First-principles data

Formula & Case & Theory & Remark & Result \\
\hline
initially bare monoclinic HfO2(-111), after adsorbing 10.7 HCl per nm² & 1.31 nm² cell & r2SCAN+rVV10 & a rebuilt layer, which a real surface needn't reach; from a provisional projection & mean ICOHP in the starting surface of the hafnium–oxygen back bonds that remain intact, surface Hf subsequently bonded to 1 added Cl -4.35 eV; bond-averaged ICOHP for intact back bonds from surface Hf with 1 added Cl to neighboring O, after modification -4.51 eV \\
InGaZnO$_4$ (amorphous, initially bare) after 2-for-1 substitution of F for O at 3.4 O sites per square nanometer & surface area of 1.16 nm² per cell & r2SCAN+rVV10 & a rebuilt layer, which a real surface needn't reach; from a provisional projection; one patch of a glass that a learned potential made & mean ICOHP in the starting surface of the zinc–oxygen back bonds that remain intact, surface Zn subsequently bonded to 1 added F -1.82 eV; bond-averaged ICOHP for intact back bonds from surface Zn with 1 added F to neighboring O, after modification -1.66 eV \\
a rearranged form of amorphous SiO2 with OH, after replacing 2.8 OH per nm² by Cl & 1.45 nm² cell & r2SCAN+rVV10 & a rebuilt layer, which a real surface needn't reach; from a provisional projection; one patch of a glass that a learned potential made & mean ICOHP in the starting surface of the silicon–oxygen back bonds that remain intact, surface Si subsequently bonded to 1 added Cl -8.85 eV; bond-averaged ICOHP for intact back bonds from surface Si with 1 added Cl to neighboring O, after modification -8.71 eV \\
rutile-type TiO$_2$(110) slab with 2.6 HBr per nm² adsorbed on its originally bare surface & surface area of 1.15 nm² per cell & r2SCAN+rVV10 & from a provisional projection; sensitive to the slab's thickness & mean ICOHP in the starting surface of the titanium–oxygen back bonds that remain intact, surface Ti subsequently bonded to 1 added Br -4.71 eV; bond-averaged ICOHP for intact back bonds from surface Ti with 1 added Br to neighboring O, after modification -3.93 eV \\